| compound | symmetry | system | functional | remark | result |
|---|---|---|---|---|---|
| zinc-blende ZnS | F-43m | vanadium (V, which isn't a vacancy) on Zn's site, net spin 2 μB at charge +1 and 3 μB at charge 0 | HISS + one-dimensional multiphonon theory with HSE06 coupling | other routes probably dominate; such values missed their lab check badly, and real capture can be far faster | hole capture cross-section σp at room temperature via direct multiphonon emission, defect charge q = 0 before capture 7e-24 cm² |
| monoclinic Ga2O3 | - | magnesium–aluminum complex (Mg_{Ga}–Al_{Ga}), global-minimum configuration found for each charge state | HSE06 | not checked against measurements | formation energy relative to the unstrained crystal at -1.5% hydrostatic volume strain, charge -1, Fermi energy at the valence band edge -8 meV; formation energy relative to the unstrained crystal at +1.5% hydrostatic volume strain, charge -1, Fermi energy at the valence band edge 3 meV; strain-induced shift in formation energy under -2% in-plane biaxial strain on (001), q = -1, EF = E_VBM -15 meV; strain-induced shift in formation energy under +2% in-plane biaxial strain on (001), q = -1, EF = E_VBM -112 meV; strain-induced shift in formation energy for charge state q = -1 with EF at the valence band maximum, uniaxial stress along [100], ε = -1% 2 meV; strain-induced shift in formation energy for charge state q = -1 with EF at the valence band maximum, uniaxial stress along [100], ε = +1% -4 meV |
| reaction MoF5(g) + H2(g) + NH3(g) → MoN(s) + 5 HF(g) | - | - | rev-vdW-DF2 | this method missed its lab check, putting depositions too far uphill | reaction energy without zero-point or thermal corrections 0.32 eV; reaction Gibbs energy at 200 °C with all gaseous species at partial pressures of 1 bar -0.73 eV; reaction Gibbs energy at 300 °C with all gaseous species at partial pressures of 1 bar -0.96 eV; reaction Gibbs energy at 400 °C with all gaseous species at partial pressures of 1 bar -1.18 eV |
| *CHCCHCHCHO + *O → *CHCCHCHCO + *OH on Pt(111) | - | - | harmonic transition-state theory on RPBE//rev-vdW-DF2 | - | base-10 logarithm of the per-site forward rate constant in s⁻¹ at 200 °C and unit coverages 2.8; base-10 logarithm of the per-site forward rate constant in s⁻¹ at 300 °C and unit coverages 4.7; base-10 logarithm of the per-site forward rate constant in s⁻¹ at 400 °C and unit coverages 6.1; log10 of the backward rate constant in site⁻¹ s⁻¹ at 300 °C and unit coverages -3.6 |